Calculated properties

formula & symmetry & functional & remark & HSE06 mean altermagnetic band splitting [eV] \\
\hline
NaFeS2 & I-42d & a study of an altermagnet's splitting in HSE06 (with PBEsol's k-mesh correction) & - & 0.039 \\
MnCuSeI & I2$_1$2$_1$2$_1$ & a study of an altermagnet's splitting in HSE06 (with r2SCAN's k-mesh correction) & from a coarse k-mesh & 0.078 \\
Cu2PdF6 & P21/c & a study of an altermagnet's splitting in HSE06 (with r2SCAN's k-mesh correction) & from a coarse k-mesh & 0.084 \\
CuNiO$_5$S & C2/c & a study of an altermagnet's splitting in HSE06 (with r2SCAN+U's k-mesh correction) & - & 0.109 \\
RbMn2PPo & I4mm & a study of an altermagnet's splitting in HSE06 (with r2SCAN's k-mesh correction) & - & 0.272 \\
barium holmium iron oxide BaHoFe$_4$O$_7$ & C2 & a test of r2SCAN+U's magnetic order (no splitting calculated) & - & 0.000 \\
lithium titanium chloride LiTiCl$_3$ & R3c & a test of r2SCAN+U+rVV10's magnetic order (no splitting calculated) & - & 0.000 \\
strontium iron indium oxide Sr$_2$FeInO$_5$ & Ima2 & a test of r2SCAN's magnetic order (no splitting calculated) & - & 0.000 \\
lutetium ruthenium oxide LuRuO$_4$ & Pca2$_1$ & a test of r2SCAN's magnetic order (no splitting calculated) & - & 0.000 \\
manganese indium fluoride MnInF$_3$ & Pm$\bar{3}$m & a test of r2SCAN+U's magnetic order (no splitting calculated) & - & 0.000 \\
iron(II) sulfide & P321 & a study of an altermagnet's splitting in HSE06 (with r2SCAN's k-mesh correction) & - & 0.061 \\
NaCoF4 & Fdd2 & a study of an altermagnet's splitting in HSE06 (with r2SCAN+U's k-mesh correction) & - & 0.049 \\
barium manganese oxide Ba$_3$Mn$_3$O$_7$ & C2/c & a test of r2SCAN's magnetic order (no splitting calculated) & - & 0.000 \\
vanadium technetium bromide VTcBr$_6$ & P4$_2$/m & a study of an altermagnet's splitting in HSE06 (with r2SCAN+U+rVV10's k-mesh correction) & from a coarse k-mesh & 0.196 \\
CrSbO4 & I41md & a study of an altermagnet's splitting in HSE06 (with PBE+U's k-mesh correction) & - & 0.074 \\
strontium osmium nitride Sr$_3$OsN$_3$ & P6$_3$/m & a test of r2SCAN's magnetic order (no splitting calculated) & - & 0.000 \\